Simulation summary

Crystal & System & Theory & Remark & E_DW (shear wall, FK model) [eV/nm] & E_DW (tensile wall, FK model) [eV/nm] & Tensile soliton width (Frenkel-Kontorova model) [nm] \\
\hline
a bilayer of α-In2Se3-type In2S3 (fourfold side down) on α-In2Se3-type In2S3 (fourfold side up) sliding from AcBbA BcCaB to AcBbA CaAbC stacking & at +2% biaxial strain, sites lettered from the bottom, anions in capitals & rev-vdW-DF2 & not checked against measurements; a layer's own planes slip at some shifts, so it may keep its form only by symmetry & 0.683 & 1.236 & 5.67 \\
a bilayer of α-In2Se3-type In2Te3 (fourfold side up) on α-In2Se3-type In2Te3 (fourfold side down) sliding from AbBcA BaCcB to AbBcA CbAaC stacking & sites lettered from the bottom, anions in capitals & LDA & not checked against measurements; a layer's own planes slip at some shifts, so it may keep its form only by symmetry & 0.736 & 1.385 & 4.79 \\
WSSe/WSSe bilayer whose lower layer has its S side up and upper layer its S side down (Se-W-S then S-W-Se from the bottom), sliding from AbA BcB to AbA CaC & biaxially strained by -4%, stacking written from the bottom layer up, anion sites capitalized & rev-vdW-DF2 & not checked against measurements; sensitive to the choice of valence shells & 1.088 & 1.704 & 7.39 \\
MoSSe/MoSSe bilayer whose lower layer has its Se side up and upper layer its Se side down (S-Mo-Se then Se-Mo-S from the bottom), sliding from AbA BcB to AbA CaC & biaxially strained by -4%, stacking written from the bottom layer up, anion sites capitalized & LDA & not checked against measurements & 1.039 & 1.641 & 7.29 \\